Within r2SCAN shifted to the HSE06 gap, Mg4B6O12S in #217 is found to have a photon energy at which the direct absorption coefficient reaches 10 μm⁻¹ of 8.01 eV, a direct absorption coefficient at 589 nm of 0.00 per μm and a maximum theoretical PV efficiency for a 0.5-micrometer-thick absorber (direct absorption only) of 0.0 %.
Within HSE06, KTlPu2Cl8 in #10 is found to have a calculated electronic band gap of 3.00 eV.
Within r2SCAN, BaNi2Rh in #59 is found to have a λ at the reflectance dip of 440 nm and a reflectance R(λ_dip) of 51 %.
C2H6BiN9OS in #2 was studied in r2SCAN+rVV10, where its electron effective mass parallel to the layers equals 1.3 m_e, its electron effective mass m_n* (density of states) equals 3.8 m_e, its N_C (300 K) equals 1.8e+20 cm^-3, its energy separation between the two lowest conduction bands equals 0.18 eV, its hole effective mass equals 3.4 m_e and its hole effective mass parallel to the layers equals 2.7 m_e.